DFT results

GAM gives the Mg_{Cd} defect (site 3 of 4) in Cd4Hg3Te7 [R3m] (1 in 12) (remark: doubtful: it includes the strain energy of another functional's geometry) a substitution energy of -0.1 eV. r²SCAN gives the Cu_{Pt}[0] defect in Pt2NiCu5 [Pbam] (32-atom cell) an average DOS within approximately ±0.4 eV of the Fermi level of 0.655 states/eV per atom.